mBEEF run on trigonal Zn₂CaBaGe₂ [P3̄m1] finished: density of states within about 0.4 eV of the Fermi energy = 0.220 states/eV per atom
HSE run on tetragonal Mn₂VNb [P4/mmm], Mg substitutional on Mn, 6.25% Mg doping finished: density of states within about 0.4 eV of the Fermi energy = 0.300 states/eV per atom
TASK run on Heusler alloy Ru₂TiGe(110) surface, 6.4 Å slab (remark: doubtful) finished: density of states within about 0.2 eV of the Fermi energy = 0.624 states/eV per atom
r2SCAN+D3(BJ) run on WMoSSe3 [P2/m], sheet, 1 layer finished: enthalpy of formation = -0.7 eV/atom